Calculated properties

| crystal | system | method | remark | result |
|---|---|---|---|---|
| Se-site OH₂ substitutional in a freestanding trigonal-prismatic (2H) WSe₂ monolayer | - | dielectric-dependent range-separated hybrid r2SCAN | the same atoms are lower as another defect; such values missed their lab check | transition level above valence band (+1/0) 0.74 eV; transition level below conduction band (+1/0) 1.84 eV; transition level relative to the vacuum level (+1/0) -5.03 eV |
| an As vacancy with added H near the interface of Al2O3 on As-terminated In0.5Ga0.5As(001) | 1.1 Å into the In0.5Ga0.5As from interface 1, the upper As-terminated (001) face of In0.5Ga0.5As against Al2O3 | r2SCAN | one site in one model; not checked against measurements | passivation reaction energy (negative if exothermic) exchanging atoms with H2 molecules (Fermi level at mid-gap of In0.5Ga0.5As) -0.54 eV |
| metathesis reaction RuH₂F₃ + AlH₃ → RuH₃F₂ + AlH₂F in the gas phase | - | CCSD(T)//ωB97X-D3(BJ) | not checked against measurements; a species has a lower, rearranged form; a species is a high-lying doublet, not what would really form | reaction enthalpy at 298 K -328.0 kJ/mol |
| amorphous oxide of In and Zn in the atomic ratio 1:3 | O atom (bonded to 4 Zn; 3.46 Å from the defect) at interstitial H (charge -1; as H on metal; nearest metals Zn at 1.6 Å, In at 1.9 Å, Zn at 2.4 Å, Zn at 3.1 Å and Zn at 3.4 Å) | HSE06 on r2SCAN geometries | such values missed their lab check; a learned potential made the glass; usually not the lowest form at this charge | quadrupole coupling C_Q of ¹⁷O 1.57 MHz |
| W(CH₃)₆ on the Si-terminated tetragonal WSi₂(112) surface at an initial I coverage of 4.8 atoms/nm² | 1.24 nm² cell | r2SCAN+rVV10//rev-vdW-DF2 | the same calculation in rev-vdW-DF2 missed its lab check on clean surfaces | adsorption energy (negative if bound) -0.43 eV; change in adsorption energy from the clean surface (positive if weaker) 0.17 eV |
| 3-atom cobalt nucleus on the clean monoclinic WO₃(001) surface | unreacted with the surface | rev-vdW-DF2 | the same calculation in r2SCAN+rVV10 missed its lab check; may include a change of the surface itself; an atom lies within the surface | energy of the heaped or upright form less the flat-lying form 0.77 eV |
| MoO₂I₂(ads) → MoOI₂(ads) + O(ads) on Mo(321) at an I precoverage of 5.4 nm⁻² | 1.11 nm² cell | r2SCAN+rVV10//rev-vdW-DF2 | the same calculation in rev-vdW-DF2 missed its lab check on clean surfaces' barriers; the layer rearranges into a higher form than its reference, and a lower one may exist; the barrier may be far too high, as the path may not begin at the reactant's lowest pose | activation barrier from the adsorbed reactant 0.83 eV |
| amorphous oxide of In and Ga in the atomic ratio 1:5 | Ga atom (with a share of the trapped electrons; neighbours O at 1.84, 1.91 and 1.97 Å; nearest metal Ga at 2.43 Å; 1.39 Å from the defect) at an O vacancy with one H 2.9 Å away (charge -1; as H on metal; the missing O was bonded to 4 Ga; the metals nearest to the vacant site are Ga at 1.4 Å, Ga at 1.5 Å, Ga at 2.4 Å, Ga at 3.5 Å and Ga at 3.8 Å) | r2SCAN | not checked against measurements; a learned potential made the glass; metals trap two of the electrons, and in HSE06 such forms are almost never as stable as charge +1; without the cell's charged background, about 0.2 eV higher per unit of positive charge; with the core hole its sign may differ | initial-state Ga 1s binding-energy shift (relative to its element's mean in the defect-free film) -0.22 eV; initial-state Ga 1s binding-energy shift (relative to the same atom without the defect) -0.17 eV |